Computed values

Calculations on a Si vacancy (V_Si) in 4H-SiC (P63mc) (4H polytype, charge -1, spin 3/2, on the hexagonal site of Si, about C3v symmetry, nucleus: C with 4 Si at 1.88 to 1.90 Å, 2.96 Å from the atom with the most spin, mean of 3 alike) with hybrid DFT (HSE06) yield an isotropic ¹³C hyperfine coupling constant of 4.48 MHz, a b(¹³C) (where A∥ = a + 2b) of 1.04 MHz, a ∫(ρ↑ − ρ↓) dV over the atom's Voronoi cell of 0.028 electrons, a s-orbital spin population in the atom's PAW sphere of 0.002 electrons and an integrated p spin density inside the atomic PAW sphere of 0.015 electrons.
With hybrid DFT (HSE06), we obtain for F on a lattice site (F_C) in diamond (C) (charge -2, spin 1/2, about Cs symmetry, nucleus: C with 4 C at 1.53 to 1.55 Å, 2.33 Å from the atom with the most spin, mean of 2 alike) an isotropic ¹³C hyperfine coupling constant of 32.4 MHz, a b(¹³C) (where A∥ = a + 2b) of 3.17 MHz, a ∫(ρ↑ − ρ↓) dV over the atom's Voronoi cell of 0.027 electrons, a s-orbital spin population in the atom's PAW sphere of 0.005 electrons and an integrated p spin density inside the atomic PAW sphere of 0.014 electrons.